Simulation summary

- HfO2/SiO2 on Si(001) (model 2), O atom (bonded to 2 Si at 1.59 to 1.63 Å with an angle of 147°; 3.0 Å into the amorphous SiO2 from the SiO2/HfO2 interface nearest the channel's lower face) in a stack: HSE06 (remark: one small model of the interface) intrinsic-atomic-orbital (IAO) charge of O (ground state) -0.91 e
- 4H-SiC/SiO₂ heterostructure formed on the polar faces (model no. 3), O atom (bonded to 2 Si at 1.57 to 1.58 Å with an angle of 156°; 3.8 Å from the defect's centre; 2.8 Å into the amorphous SiO2 from the interface at the Si face (0001) of 4H-SiC) at a Si dangling bond (backed by three C) with added F (charge 0; 0.1 Å into the amorphous SiO2 from the interface at the Si face (0001) of 4H-SiC) in a stack: HSE06 (remark: one small model of the interface) intrinsic-atomic-orbital (IAO) charge of O (ground state) -0.95 e
- SiO₂ layer on the (001) surface of silicon, O atom (bonded to 3 Si at 1.76 to 1.85 Å; 1.8 Å from the defect's centre; 4.3 Å into the amorphous SiO2 from the interface) at a Si dangling bond (backed by three O) (charge +1; 3.4 Å into the amorphous SiO2 from the interface) in a stack: HSE06 (remark: one small model of the interface) intrinsic-atomic-orbital (IAO) charge of O (ground state) -0.86 e
- a-SiO₂/a-InGaZnO₄ stack, O atom (bonded to 2 Si at 1.59 to 1.63 Å with an angle of 158°; 2.9 Å from the defect's centre; 1.8 Å into the amorphous SiO2 from the interface) at an O vacancy with added Cl (charge +1; 0.6 Å into the amorphous InGaZnO4 from the interface) in a stack: HSE06 (remark: one small model of the interface; includes a wider rearrangement of the stack) intrinsic-atomic-orbital (IAO) charge of O (ground state) -0.90 e
- a-HfO₂/a-SiO₂ stack, O atom (bonded to 2 Hf at 1.92 to 1.94 Å with an angle of 152°; 1.1 Å into the amorphous HfO2 from the interface) in a stack: HSE06 (remark: one small model of the interface) intrinsic-atomic-orbital (IAO) charge of O (ground state) -0.72 e
- orthorhombic Hf0.5Zr0.5O2(100) on amorphous SiO2, O atom (bonded to 1 Si at 1.60 Å and 1 Zr at 2.06 Å with an angle of 103°; 2.6 Å from the defect's centre; 0.9 Å into the amorphous SiO2 from the interface) at interstitial H (charge -1; 1.1 Å into the orthorhombic Hf0.5Zr0.5O2 from the interface) in a stack: HSE06 (remark: one small model of the interface; the alloy is an ordered stand-in) intrinsic-atomic-orbital (IAO) charge of O (ground state) -0.88 e